At the DFT (PBEsol) level, CaAlGaB2O7 in R3c shows an enthalpy of mixing ΔH_mix from the R-3c end members CaAl2B2O7 and CaGa2B2O7 of -1.501 meV atom⁻¹. According to hybrid DFT (HSE06), Ca2AlGa3B4O14 in R3 (remark: doubtful: it includes the strain energy of another functional's geometry) has an enthalpy of mixing ΔH_mix from the R-3c end members CaAl2B2O7 and CaGa2B2O7 of -0.308 meV atom⁻¹.